Calculated properties

formula  theory  remark  activation energy E_a (reference: reactants adsorbed separately) [eV]
reaction MoCp(CO)2(NO)* + O* → Mo(CO)2(NO)* + cyclo[CH(O)CHCHCHCH]* on Mo(111)  optB88-vdW//rev-vdW-DF2  the same calculation in rev-vdW-DF2 missed its lab check; only an estimate, as no saddle converged  2.30